| crystal | symmetry | system | method | density of states N(E) averaged over approximately E_F ± 0.2 eV [states/eV per atom] |
|---|---|---|---|---|
| PdRh2Ti3 | P4/mmm, No. 123 | (110) surface plane, 8.2 Å thick film | PBEsol | 1.174 |
| Pd4W | I4/m, No. 87 | (001) surface plane, 7.6 Å thick film | LDA | 0.898 |